{"compound": "YAgGe (yttrium silver germanide)", "space_group": "P-62m", "system": "uniaxial [11-20] strain of -1%", "method": "GGA-PBE", "elastic strain energy [meV per atom]": 0.741, "longitudinal stress in uniaxial tension (+) or compression (−) [GPa]": -1.234}
{"compound": "MgZn5O6 (magnesium zinc oxide)", "space_group": "P3m1", "system": "-1% biaxial strain parallel to (0001)", "method": "PET-OMat-S+D3(BJ) (machine-learned potential)", "elastic strain energy [meV per atom]": 1.640, "average in-plane normal stress (+ tensile, − compressive) [GPa]": -2.189}
{"compound": "layered α-lithium aluminate", "system": "+1.5% biaxial strain parallel to (0001), zero out-of-plane strain", "method": "rigid-ion Morse (force field)", "elastic strain energy [meV per atom]": 6.128, "average in-plane normal stress (+ tensile, − compressive) [GPa]": 7.954}
{"compound": "Ag6GaSb (silver gallium antimonide)", "space_group": "Pmm2", "system": "uniaxial strain ∥ [100]: -2.25%, transverse dimensions constant", "method": "SevenNet-l3i5 (machine-learned potential)", "elastic strain energy [meV per atom]": 3.166, "longitudinal stress in uniaxial tension (+) or compression (−) [GPa]": -2.489}
{"compound": "fcc copper", "system": "uniaxial [111] strain of +0.8%", "method": "GFN1-xTB (tight binding)", "elastic strain energy [meV per atom]": 0.058, "longitudinal stress in uniaxial tension (+) or compression (−) [GPa]": 0.306}
{"compound": "GeSiO4", "space_group": "C2", "system": "+1.5% biaxial strain parallel to (001)", "method": "GGA-PBE", "elastic strain energy [meV per atom]": 1.071, "average in-plane normal stress (+ tensile, − compressive) [GPa]": 1.024}
{"compound": "GeBi2Te4", "system": "2D sheet, strained +1% along both in-plane axes", "method": "GGA-PBE", "elastic strain energy [meV per atom]": 1.188, "average in-plane stress (tensile positive) [N/m]": 0.961}
{"compound": "AlBN2", "space_group": "P3m1", "system": "-2.4% biaxial strain parallel to (0001)", "method": "DFT-LDA", "elastic strain energy [meV per atom]": 18.42, "average in-plane normal stress (+ tensile, − compressive) [GPa]": -16.11}
{"compound": "Cd3ZnS4 (cadmium zinc sulfide)", "space_group": "P3m1", "system": "+2.4% biaxial strain parallel to (0001)", "method": "PET-OMAD-S (machine-learned potential)", "elastic strain energy [meV per atom]": 7.949, "average in-plane normal stress (+ tensile, − compressive) [GPa]": 2.237}
{"compound": "Mo4S3Se4Te", "space_group": "Pm", "system": "uniaxial [010] strain of -1%", "method": "GFN1-xTB (tight binding)", "remark": "doubtful: it relaxed to a cell whose proportions differ from the given one's by over 8%", "elastic strain energy [meV per atom]": 0.819, "longitudinal stress in uniaxial tension (+) or compression (−) [GPa]": -1.367}
{"compound": "HfNbS4 (hafnium niobium sulfide)", "system": "2D sheet, strained -1% along both in-plane axes", "method": "PET-OMAD-S (machine-learned potential)", "elastic strain energy [meV per atom]": 1.996, "average in-plane stress (tensile positive) [N/m]": -0.944}
{"compound": "Ba2ZrSnO6 (barium zirconium tin oxide)", "space_group": "Fm-3m", "system": "+3.6% shear, axes [001] and [110]", "method": "rigid-ion Morse (force field)", "elastic strain energy [meV per atom]": 5.243, "shear stress τ [GPa]": 3.242}
{"compound": "Ba2RuPbO6 (barium ruthenium lead oxide)", "space_group": "P4/mmm", "system": "uniaxial [100] strain of +3.6%", "method": "SevenNet-0 (machine-learned potential)", "elastic strain energy [meV per atom]": 8.446, "longitudinal stress in uniaxial tension (+) or compression (−) [GPa]": 4.801}
{"compound": "SnMoS2Se2", "space_group": "P-6m2", "system": "+3% biaxial strain in the (0001) plane", "method": "DFT-LDA", "elastic strain energy [meV per atom]": 23.01, "average in-plane normal stress (+ tensile, − compressive) [GPa]": 5.912}
{"compound": "CuAu-ordered InGaSb2", "system": "uniaxial strain ∥ [110]: +2%, transverse dimensions constant", "method": "SCAN", "elastic strain energy [meV per atom]": 2.280, "longitudinal stress in uniaxial tension (+) or compression (−) [GPa]": 1.234}
{"compound": "MoSeTe", "space_group": "P-6m2", "system": "-4.5% biaxial strain parallel to (0001), zero out-of-plane strain", "method": "DFT-LDA", "elastic strain energy [meV per atom]": 63.50, "average in-plane normal stress (+ tensile, − compressive) [GPa]": -11.42}